{"compound": "bare monoclinic HfO2(-111)", "system": "C atom (in C4H12NSi; bonded to 3 H and Si; one of 2 alike) of reacted SiMe2(NMe2)2 (split into C4H12NSi (on Hf and O) and C2H6N (on Hf)), coverage 0.76 per nm²", "method": "r2SCAN+rVV10", "remark": "other products may be lower", "bond length C-H [Å]": 1.09, "bond length C-Si [Å]": 1.85, "height above the adsorbate-free surface's top heavy atom [Å]": 2.9}
{"compound": "Ru(0001) with 1 ML of H in fcc sites", "system": "C atom (bonded to 2 H and 2 C; one of 2 alike) of intact adsorbed 3-hexyne, 0.99 nm⁻² coverage", "method": "r2SCAN+rVV10", "remark": "at best metastable, as a reacted form is lower; a bond of the surface opens", "bond length C-H [Å]": 1.09, "shortest bond length C-C [Å]": 1.51, "longest bond length C-C [Å]": 1.53, "height above the adsorbate-free surface's top heavy atom [Å]": 3.0}
{"compound": "Si(110), with one H on each top Si atom", "system": "C atom (in C2H5O2; bonded to 3 H and C) of reacted acetic acid (turned into C2H5O2 (with H from the slab, on Si)), coverage 0.80 per nm²", "method": "r2SCAN+rVV10", "remark": "other products may be lower", "bond length C-H [Å]": 1.09, "bond length C-C [Å]": 1.51, "height above the adsorbate-free surface's top heavy atom [Å]": 3.5}
{"compound": "(101) surface of α-cristobalite SiO2 with a single-silanol density of 4.9 nm⁻²", "system": "C atom (in a molecule with no bond to the surface; bonded to 3 H and C) of intact adsorbed BuNH2, 0.61 nm⁻² coverage", "method": "r2SCAN+rVV10", "bond length C-H [Å]": 1.09, "bond length C-C [Å]": 1.52, "height above the adsorbate-free surface's top heavy atom [Å]": 2.4}
{"compound": "bare Mo(110)", "system": "C atom (in C12H11Mo; bonded to H, 2 C and Mo; one of 6 alike) of reacted Mo(C6H6)2 (split into C12H11Mo (on Mo) and H (on Mo)), coverage 0.89 per nm²", "method": "r2SCAN+rVV10", "remark": "other products may be lower", "bond length C-H [Å]": 1.08, "shortest bond length C-C [Å]": 1.42, "longest bond length C-C [Å]": 1.44, "bond length C-Mo [Å]": 2.30, "height above the adsorbate-free surface's top heavy atom [Å]": 2.9}
{"compound": "Al2O3(0001) (α phase, clean surface)", "system": "C atom (in CH3Ga; bonded to 3 H and Ga) of reacted GaMe3 (split into CH3Ga (on O) and 2 × CH3 (on Al)), 0.73 nm⁻² coverage", "method": "r2SCAN+rVV10", "remark": "other products may be lower", "bond length C-H [Å]": 1.09, "bond length C-Ga [Å]": 1.92, "height above the adsorbate-free surface's top heavy atom [Å]": 3.0}
{"compound": "surface-hydroxylated m-ZrO2(-111) (4.5 OH_br/nm²)", "system": "C atom (bonded to 3 H and C) of intact adsorbed EtSH, 0.75 nm⁻² coverage", "method": "r2SCAN+rVV10", "remark": "at best metastable, as a reacted form is lower", "bond length C-H [Å]": 1.09, "bond length C-C [Å]": 1.52, "height above the adsorbate-free surface's top heavy atom [Å]": 2.3}
{"compound": "Ir(111), with a quarter layer of O in fcc hollows (2×2)", "system": "C atom (bonded to 3 H and C; 2.7 Å above the adsorbate-free surface's top heavy atom) of intact adsorbed Ru(EtCp)2, coverage 0.98 per nm²", "method": "r2SCAN+rVV10", "remark": "partly dissociated, with a bond stretched by over 18%", "bond length C-H [Å]": 1.09, "bond length C-C [Å]": 1.53}
{"compound": "gaseous triethoxoaluminium (Al(OEt)3)", "system": "C atom (bonded to 3 H and C; one of 3 alike), free molecule", "method": "r2SCAN+rVV10", "bond length C-H [Å]": 1.09, "bond length C-C [Å]": 1.52}
{"compound": "clean amorphous InGaZnO4 surface", "system": "C atom (bonded to 2 H, C and Al; C-C 1.54 Å, C-Al 1.95 Å) of intact adsorbed AlEt3, 0.86 nm⁻² coverage", "method": "r2SCAN+rVV10", "remark": "one small patch, and a learned potential made the glass; at best metastable, as a reacted form is lower", "bond length C-H [Å]": 1.10, "height above the adsorbate-free surface's top heavy atom [Å]": 1.0}
{"compound": "bare W(110) slab", "system": "C atom (bonded to H and 2 C, and to 2 W of the surface; C-C 1.44 to 1.45 Å, C-surface W 2.56 to 2.57 Å) of intact adsorbed PhSH, 0.88 nm⁻² coverage", "method": "r2SCAN+rVV10", "remark": "at best metastable, as a reacted form is lower", "bond length C-H [Å]": 1.08, "height above the adsorbate-free surface's top heavy atom [Å]": 2.3}
{"compound": "bare Cu(111)", "system": "C atom (in C2H5; bonded to 2 H and C, and to 3 Cu of the surface) of reacted ZnEt2 (split into C2H5Zn (on Cu) and C2H5 (on Cu)), coverage 0.67 per nm²", "method": "r2SCAN+rVV10", "remark": "other products may be lower", "bond length C-H [Å]": 1.11, "bond length C-C [Å]": 1.54, "shortest bond length C-Cu (to the surface) [Å]": 2.21, "longest bond length C-Cu (to the surface) [Å]": 2.28, "height above the adsorbate-free surface's top heavy atom [Å]": 1.8}
{"compound": "bare NiSi(010), in the setting Pnma, whose b is the shortest axis", "system": "C atom (bonded to H, 2 C and Mg; one of 5 alike) of intact adsorbed MgCp2, coverage 0.89 per nm²", "method": "r2SCAN+rVV10", "remark": "the thin slab distorts; the surface is metastable, as it has a lower form; partly dissociated, with a bond stretched by over 18%; at best metastable, as a reacted form is lower", "bond length C-H [Å]": 1.08, "bond length C-C [Å]": 1.42, "bond length C-Mg [Å]": 2.36, "height above the adsorbate-free surface's top heavy atom [Å]": 4.6}
{"compound": "4H-SiC", "space_group": "P63mc", "system": "C–H defect pair (C_Si–H_i), polytype 4H, total charge Q = -1, local symmetry Cs", "method": "RPBE at r2SCAN's lattice", "bond length C-H (at the defect) [Å]": 1.115}
{"compound": "bare rutile TiO2(110)", "system": "C atom (in C3H9Si; bonded to 3 H and Si; C-Si 1.86 Å; one of 2 alike) of the adsorbed product of the step SiMe3(NMe2) → SiMe3* + NMe2*, coverage 0.87 per nm²", "method": "r2SCAN+rVV10", "remark": "the product may have lower forms", "bond length C-H [Å]": 1.09, "height above the adsorbate-free surface's top heavy atom [Å]": 2.6}
{"compound": "clean TiN(100)", "system": "C atom (bonded to 3 H and Al) of intact adsorbed AlMe2Cl, 0.86 nm⁻² coverage", "method": "r2SCAN+rVV10", "bond length C-H [Å]": 1.10, "bond length C-Al [Å]": 1.97, "height above the adsorbate-free surface's top heavy atom [Å]": 2.9}